HLE17 gives SnCdSSe (P2/m, #10) (-2.4% biaxial strain in the (001) plane) a theoretical smallest direct gap of 1.035 eV.